Calculated properties

formula	space group	system	functional	remark	formation energy [eV]
Zn3AgAu12	P4/mmm	neutral Au vacancy (V_Au) (site 3 of 5), supercell size: 32 atoms, reference: pure elements	HSE06	doubtful: it includes the strain energy of another functional's geometry	0.52
V12RuGe3	Pmmm	neutral V-on-Ge antisite (site 1 of 2), 32-atom cell, from the pure elements	r2SCAN	-	1.38
Al5GaN6	Amm2	neutral N vacancy (V_N) (site 5 of 6), supercell size: 48 atoms, reference: pure elements	PBEsol	-	5.49
AlZn2Au2	P2/c	neutral antisite Al on the Zn sublattice (Al_Zn) (12-fold site), supercell size: 30 atoms, reference: pure elements	r2SCAN+SOC	doubtful: it includes the strain energy of another functional's geometry	-0.45
NbVO4	Cm	neutral vanadium vacancy (Vac_V) (5-fold site), supercell size: 36 atoms, reference: pure elements	PBEsol	-	2.17
V2Ti3ZrSi6	Pm	neutral antisite Si on the Ti sublattice (Si_Ti) (next to 8 Si and 4 Ti), supercell size: 24 atoms, reference: pure elements	HSE06	doubtful: it includes the strain energy of another functional's geometry	2.09
Y8CGe3Te4	R-3m	neutral Te vacancy (V_Te) (site 1 of 2), supercell size: 32 atoms, reference: pure elements	PBEsol	doubtful	2.66
Sr2In2Al	C2/m	neutral H interstitial, 30-atom cell, from the pure elements	PBEsol	-	-0.29
NbBa2N3	C2/c	neutral Nb vacancy (V_Nb), supercell size: 24 atoms, reference: pure elements	PBEsol	-	11.82
Y8Te	P-62m	neutral interstitial Te (Te_i), Y-rich case, periodic cell with 27 atoms	r2SCAN+D3(BJ)-ATM+SOC	doubtful: it includes the strain energy of another functional's geometry	1.99
Ta3Nb5P8	Amm2	neutral P vacancy (site 3 of 6), 32-atom cell, from the pure elements	rev-vdW-DF2	doubtful: it includes the strain energy of another functional's geometry	4.31
ZnCu2SiSe2Te2	Fmm2	neutral Zn vacancy (V_Zn), supercell size: 32 atoms, reference: pure elements	PBEsol	-	0.95
In7AuSr2	P4mm	neutral B interstitial (B_i), supercell size: 30 atoms, reference: pure elements	BEEF-vdW	doubtful: it includes the strain energy of another functional's geometry	2.81
SnPdCu2	Pmn2_1	neutral Sn vacancy (V_Sn), supercell size: 32 atoms, reference: pure elements	PET-MAD-S 1.6 (machine-learned potential)	-	1.87
Nb2IrSi2	C2/m	neutral Ir vacancy, 30-atom cell, from the pure elements	r2SCAN	-	1.67
SnGaMg14	P-6m2	neutral Mg vacancy (V_Mg) (next to 1 Ga, 10 Mg and 1 Sn), supercell size: 32 atoms, reference: pure elements	r2SCAN	-	0.74
Y2ScN3	Cmc21	neutral H interstitial, 36-atom cell, from the pure elements	AM05	doubtful: it includes the strain energy of another functional's geometry	0.79
MoW3Ta2N6	P3m1	neutral N vacancy (V_N) (next to 3 Mo and 1 W), supercell size: 48 atoms, reference: pure elements	r2SCAN+SOC	doubtful: it includes the strain energy of another functional's geometry	0.96
Ga7AlAs7Sb	R3m	neutral Ga vacancy (site 4 of 7), 48-atom cell, from the pure elements	r2SCAN	-	3.65
Nb4GeSe8	P-1	neutral antisite Ge on the Nb sublattice (Ge_Nb) (site 1 of 2), supercell size: 26 atoms, reference: pure elements	HSE06	doubtful: it includes the strain energy of another functional's geometry	3.85
Ru6IrAg	P4/mmm	neutral Ag vacancy, 32-atom cell, from the pure elements	r2SCAN+D3(BJ)-ATM	-	1.38
HfZrTi4N6	P3m1	neutral N interstitial, 48-atom cell, from the pure elements	r2SCAN+SOC	doubtful: it includes the strain energy of another functional's geometry	4.07
Pt2Hf3S3Se7	P3m1	neutral Hf vacancy (V_Hf) (site 1 of 3), supercell size: 45 atoms, reference: pure elements	HSE06+D3(BJ)	doubtful: it includes the strain energy of another functional's geometry	8.82
In8Mg4Ba	C2/m	neutral H interstitial (H_i), supercell size: 26 atoms, reference: pure elements	PBEsol	-	0.21
CuAg2FeO4	P2/m	neutral Cu vacancy (V_Cu), supercell size: 32 atoms, reference: pure elements	PBEsol	-	1.45
Cu3MnTe4	P-43m	neutral O interstitial (O_i), supercell size: 32 atoms, reference: pure elements	r2SCAN	-	0.71
CuHg2GaSe4	I-42m	neutral Se vacancy, 32-atom cell, from the pure elements	HSE06	doubtful: it includes the strain energy of another functional's geometry	2.15
RuAsO4	I4_1md	neutral As vacancy (V_As), supercell size: 24 atoms, reference: pure elements	vdW-DF3-opt1	-	2.91
Zn3Cd2STe4	Cm	neutral H interstitial (H_i), supercell size: 40 atoms, reference: pure elements	r2SCAN	-	1.08
Si2Se	-	neutral Si vacancy (V_Si) (next to 4 Si) in a sheet, Se-rich case, periodic cell with 24 atoms	HSE06	-	2.30
YCuS2	P21/c	neutral Cu vacancy, 32-atom cell, from the pure elements	LDA	doubtful: it includes the strain energy of another functional's geometry	0.78
Nb5ZrN6	P-6m2	neutral Zr vacancy (V_Zr), supercell size: 48 atoms, reference: pure elements	PBEsol	-	2.39